Computed values

formula, space group, theory, K0 [GPa]
Ag₃Cu₄, I4/mmm, r2SCAN, 128
MnZr27Te26, P-6m2, r2SCAN, 98
GeS₄Sc₆, Cmcm, r2SCAN, 97
Au₃In₃Pd₂, P-62m, r²SCAN+rVV10, 129
AsCuPb, P-6m2, r2SCAN, 72
Ge₄Mg₄Sr₃, Immm, r2SCAN, 48
ThTa2O7, Imma, r2SCAN, 154
Cd₆Hg₄Se₁₂Sn, P-42m, r²SCAN+rVV10, 45
O₇Pt₂Sc₂, Fd-3m, r2SCAN, 226
inverse spinel magnesium orthostannate, Imma, r2SCAN, 147
YHf5N4, C2/m, r2SCAN, 197
Pd₂TiZn, I4/mmm, r2SCAN, 173
Cu₇GeZn₄, P1, r2SCAN, 136
Co₄Ge₆Mn, P-3m1, r2SCAN, 101
Ce4AsS3, I4/mmm, r²SCAN+rVV10, 75
Hg₂Tl₇, P-3m1, r²SCAN+rVV10, 36